First-principles data

LAK on r2SCAN geometries gives a Zn atom (bonded to 4 O; 3.86 Å from the defect) at interstitial H (charge +1; as a hydroxyl; nearest metals Zn at 2.4 Å, Ga at 2.4 Å, In at 2.4 Å, In at 2.5 Å and Zn at 2.6 Å) in amorphous In-Ga-Zn-O (In:Ga:Zn = 5:1:3) (remark: such values missed their lab check; a learned potential made the glass; the sign means little, as η is near 1) a ⁶⁷Zn NQCC (C_Q) of -21.5 MHz.

r2SCAN meta-GGA gives a Zn atom (bonded to 3 O; 3.78 Å from the defect) at an O vacancy (charge 0; the missing O was bonded to 1 In and 2 Zn; nearest metals Zn at 1.7 Å, In at 1.8 Å, Zn at 2.3 Å, Zn at 3.4 Å and Zn at 3.5 Å) in amorphous In-Zn mixed oxide with a molar In-to-Zn ratio of 1:1 (remark: such values missed their lab check; a learned potential made the glass; the structure isn't a minimum in HSE06) a ⁶⁷Zn NQCC (C_Q) of 47.6 MHz and a quadrupolar asymmetry parameter ηQ of 0.23.

HSE06 on r2SCAN geometries predicts that a Zn atom (bonded to 4 O at 1.96 to 1.99 Å) in amorphous In-Zn mixed oxide with a molar In-to-Zn ratio of 1:2 (defect-free, quenched sample 4) (remark: such values missed their lab check; a learned potential made the glass) has a ⁶⁷Zn NQCC (C_Q) of -10.6 MHz.

LAK on r2SCAN geometries gives a Zn atom (neighbours O at 1.86, 1.94, 2.05 and 2.12 Å; nearest metal Zn at 2.71 Å; 2.72 Å from the defect) at an O vacancy (charge +2; the missing O was bonded to 2 In, 1 Ga and 1 Zn; nearest metals In at 2.1 Å, Ga at 2.4 Å, In at 2.7 Å, Zn at 2.7 Å and In at 3.5 Å) in amorphous In-Ga-Zn-O (In:Ga:Zn = 2:1:1) (remark: such values missed their lab check; a learned potential made the glass) a ⁶⁷Zn NQCC (C_Q) of -26.9 MHz and a quadrupolar asymmetry parameter ηQ of 0.89.

HSE06 on r2SCAN geometries gives a Zn atom (bonded to 4 O; 3.36 Å from the defect) at an O vacancy with one H 3.4 Å away (charge +1; as H on metal; the missing O was bonded to 2 Ga and 1 Zn; the metals nearest to the vacant site are Ga at 1.7 Å, Ga at 2.0 Å, Zn at 2.1 Å, Ga at 3.3 Å and Zn at 3.4 Å) in amorphous Ga-Zn mixed oxide with a molar Ga-to-Zn ratio of 2:1 (remark: such values missed their lab check; a learned potential made the glass) a ⁶⁷Zn NQCC (C_Q) of -27.8 MHz.

r2SCAN meta-GGA predicts that a Zn atom (neighbours O at 1.96, 1.98, 1.98 and 2.09 Å; nearest metal Zn at 2.71 Å; 2.54 Å from the defect) at an O vacancy (charge +2; the missing O was bonded to 2 Ga and 2 Zn; nearest metals Zn at 2.1 Å, Ga at 2.5 Å, Zn at 2.5 Å, Ga at 3.3 Å and Ga at 3.3 Å) in amorphous In-Ga-Zn-O (In:Ga:Zn = 1:3:6) (remark: such values missed their lab check; a learned potential made the glass; includes a lasting rearrangement of the glass) has a ⁶⁷Zn NQCC (C_Q) of 14.0 MHz and a quadrupolar asymmetry parameter ηQ of 0.53.

HSE06 on r2SCAN geometries predicts that a Zn atom (with a share of the trapped electrons; neighbours O at 1.93, 2.08 and 2.11 Å; nearest metal Ga at 2.39 Å; 1.62 Å from the defect) at an O vacancy with one H 2.4 Å away (charge -1; as H on metal; the missing O was bonded to 1 Ga and 2 Zn; the metals nearest to the vacant site are Ga at 1.4 Å, Zn at 1.6 Å, Zn at 1.7 Å, Ga at 3.3 Å and Ga at 3.4 Å) in amorphous Ga-Zn oxide (Ga:Zn = 1:1) (remark: such values missed their lab check; a learned potential made the glass; metals trap two of the electrons) has a ⁶⁷Zn NQCC (C_Q) of -29.6 MHz and a quadrupolar asymmetry parameter ηQ of 0.29.

r2SCAN meta-GGA gives a Zn atom (bonded to 4 O; 2.74 Å from the defect) at interstitial H (charge -1; as H on metal; nearest metals Zn at 1.6 Å, Zn at 2.4 Å, Zn at 2.4 Å, Zn at 2.7 Å and Zn at 3.2 Å) in amorphous In-Zn oxide (In:Zn = 1:3) (remark: such values missed their lab check; a learned potential made the glass; usually not the lowest form at this charge; includes a lasting rearrangement of the glass) a ⁶⁷Zn NQCC (C_Q) of 21.5 MHz and a quadrupolar asymmetry parameter ηQ of 0.69.

LAK on r2SCAN geometries predicts that a Zn atom (bonded to 4 O; 3.76 Å from the defect) at an O vacancy holding one H (charge -1; as H on metal; the missing O was bonded to 3 In; nearest metals In at 2.1 Å, In at 2.6 Å, In at 2.6 Å, Ga at 2.6 Å and Ga at 3.1 Å) in amorphous In-Ga-Zn-O (In:Ga:Zn = 2:1:3) (remark: such values missed their lab check; a learned potential made the glass; the structure isn't a minimum in HSE06; it may ionize in a larger cell; metals trap two of the electrons, and in HSE06 such forms are almost never as stable as charge +1) has a ⁶⁷Zn NQCC (C_Q) of 15.1 MHz.

HSE06 on r2SCAN geometries gives a Zn atom (bonded to 3 O and 1 H; to 4 O without the defect; 1.89 Å from the defect) at an O vacancy with one H 3.4 Å away (charge -1; as H on metal; the missing O was bonded to 1 Ga and 3 Zn; the metals nearest to the vacant site are Zn at 1.5 Å, Ga at 1.6 Å, Zn at 2.8 Å, Zn at 3.3 Å and Zn at 3.4 Å) in amorphous In-Ga-Zn-O (In:Ga:Zn = 1:1:2) (remark: such values missed their lab check; a learned potential made the glass; metals trap two of the electrons, and in HSE06 such forms are almost never as stable as charge +1) a ⁶⁷Zn NQCC (C_Q) of 29.7 MHz.

LAK on r2SCAN geometries predicts that a Zn atom (bonded to 3 O; to 4 O without the defect; 2.83 Å from the defect) at an O vacancy holding one H (charge +1; as H on metal; the missing O was bonded to 1 Ga and 3 Zn; nearest metals Ga at 1.8 Å, Zn at 2.1 Å, Zn at 2.6 Å, Zn at 2.8 Å and Ga at 3.2 Å) in amorphous Ga-Zn oxide (Ga:Zn = 1:5) (remark: such values missed their lab check; a learned potential made the glass) has a ⁶⁷Zn NQCC (C_Q) of 60.0 MHz.

LAK on r2SCAN geometries gives a Zn atom (bonded to 3 O and 1 H; to 4 O without the defect; 1.74 Å from the defect) at an O vacancy holding two H (charge +2; as one H on metal and a hydroxyl; the missing O was bonded to 1 In and 2 Zn; nearest metals Zn at 1.9 Å, Zn at 2.0 Å, In at 2.2 Å, Zn at 2.7 Å and Zn at 3.1 Å) in amorphous In-Ga-Zn-O (In:Ga:Zn = 5:1:6) (remark: such values missed their lab check; a learned potential made the glass) a ⁶⁷Zn NQCC (C_Q) of -30.3 MHz.

r2SCAN meta-GGA gives a Zn atom (bonded to 4 O; 2.66 Å from the defect) at interstitial H (charge +1; as a hydroxyl; nearest metals Zn at 2.5 Å, In at 2.6 Å, In at 2.6 Å, Zn at 2.7 Å and In at 2.8 Å) in amorphous In-Zn mixed oxide with a molar In-to-Zn ratio of 2:1 (remark: such values missed their lab check; a learned potential made the glass) a ⁶⁷Zn NQCC (C_Q) of 21.0 MHz and a quadrupolar asymmetry parameter ηQ of 0.07.

HSE06 on r2SCAN geometries gives a Zn atom (bonded to 4 O; to 6 O without the defect; 2.67 Å from the defect) at an O vacancy holding two H (charge +2; as one H on metal and a hydroxyl; the missing O was bonded to 2 Ga and 1 Zn; nearest metals Ga at 1.6 Å, Zn at 2.7 Å, Ga at 2.8 Å, Ga at 2.8 Å and Ga at 3.1 Å) in amorphous In-Ga-Zn-O (In:Ga:Zn = 1:2:1) (remark: such values missed their lab check; a learned potential made the glass) a ⁶⁷Zn NQCC (C_Q) of -15.3 MHz.

r2SCAN meta-GGA gives a Zn atom (bonded to 5 O at 2.00 to 2.10 Å) in amorphous In-Zn oxide (In:Zn = 1:5) (defect-free, quenched sample 5) (remark: such values missed their lab check; a learned potential made the glass) a ⁶⁷Zn NQCC (C_Q) of 7.0 MHz and a quadrupolar asymmetry parameter ηQ of 0.20.

HSE06 on r2SCAN geometries gives a Zn atom (bonded to 4 O; 1.68 Å from the defect) at an O vacancy (charge 0; the missing O was bonded to 4 Zn; nearest metals Zn at 1.7 Å, Zn at 1.8 Å, Zn at 2.0 Å, Zn at 3.1 Å and Zn at 3.3 Å) in amorphous Ga-Zn mixed oxide with a molar Ga-to-Zn ratio of 1:2 (remark: such values missed their lab check; a learned potential made the glass) a ⁶⁷Zn NQCC (C_Q) of -18.6 MHz.